Computed values

compound	system	theory	remark	result
elementary step CH₃OH* → CH₃O* + H* on O-covered Mo(110) with 8.0 preadsorbed O atoms per nm²	surface cell area 1.12 nm²	harmonic transition-state theory on rev-vdW-DF2	this method missed its lab check on clean surfaces' barriers; any barrier to entering the layer is left out	log10 of the reactive sticking probability at 300 °C, assuming no blocking by the layer -0.3
surface reaction CH₃CH(CH₃)OH* → CH₃CH(CH₃)O* + H* over Ru(0001) at a chd coverage of 1.9 per nm²	1.59 nm² cell, chd: 1,3-cyclohexadiene	harmonic transition-state theory on RPBE//rev-vdW-DF2	any barrier to entering the layer is left out; may be too fast, as any rise to the separated fragments isn't counted	log10 of the reactive sticking probability at 300 °C, assuming no blocking by the layer -11.0
the reaction RhCl(CO)2* → RhCl(CO)* + CO* on Rh(211) precovered with 5.6 Al per nm²	1.07 nm² cell	harmonic transition-state theory on rev-vdW-DF2	this method missed its lab check on clean surfaces' barriers; may be too fast, as any rise to the separated fragments isn't counted	base-10 logarithm of the reactive sticking coefficient at 300 °C 0.0